Simulation summary

| formula | space group | system | theory | remark | result |
|---|---|---|---|---|---|
| orthorhombic ZrTiSi4 | F222 | neutral Si vacancy (V_Si) (next to 9 Si, 3 Ti and 2 Zr), 36-atom simulation cell | PBE | - | density of electronic states g(E) within roughly 0.4 eV on either side of the Fermi level 0.444 states/eV per atom |
| orthorhombic Cu2InAl3 | Fmm2 | neutral Cu-on-Al antisite (Cu_Al) (15-fold site), 36-atom simulation cell | PBE | - | density of electronic states g(E) within roughly 0.4 eV on either side of the Fermi level 0.350 states/eV per atom |
| trigonal CdCuO2 | P3m1 | Fe incorporated on the Cu sublattice (Fe_Cu) (site 2 of 2), with 25% iron | LDA | - | density of electronic states g(E) within roughly 0.4 eV on either side of the Fermi level 0.591 states/eV per atom; maximum local spin moment 3.650 Bohr magnetons |
| orthorhombic PtPdSi2 | Pmc2_1 | - | r2SCAN+D3(BJ)-ATM | - | density of electronic states g(E) within roughly 0.4 eV on either side of the Fermi level 0.229 states/eV per atom |
| hexagonal Ti2Sn | P6_3/mmc | In incorporated on the Sn sublattice (In_Sn), with 16.7% indium | PBEsol | doubtful: the average over energy may be far from the value at the Fermi level itself, and can even change the other way | density of electronic states g(E) within roughly 0.4 eV on either side of the Fermi level 0.928 states/eV per atom |
| monoclinic PdNi5 | C2/m | - | r²SCAN | - | density of electronic states g(E) within roughly 0.4 eV on either side of the Fermi level 1.136 states/eV per atom; spin polarization around the Fermi energy -75.15 %; maximum local spin moment 0.844 Bohr magnetons |
| monoclinic W2GeSi3 | Pm | neutral W vacancy (V_W) (next to 1 Ge and 9 Si), 24-atom simulation cell | LDA | - | density of electronic states g(E) within roughly 0.4 eV on either side of the Fermi level 0.141 states/eV per atom |
| trigonal In3AsSb2 | P-3m1 | - | PBEsol | - | density of electronic states g(E) within roughly 0.4 eV on either side of the Fermi level 0.481 states/eV per atom |